Calculated properties

PBE gives monoclinic Ca2 O6 Te1 Ti1 [C2/m, no. 12] an a of 9.706 Å, a b-axis lattice constant of 5.693 Å, a unit-cell edge length c of 5.661 Å, a theoretical density of 4.522 g/cm3, an average nearest-neighbour interatomic distance of 2.076 Å and an angle between the a and c axes of the conventional cell of 124.4 °.
GLLB-SC gives orthorhombic Ca1 H8 Mg3 [Immm, no. 71] an effective mass of electrons of 0.69 m₀.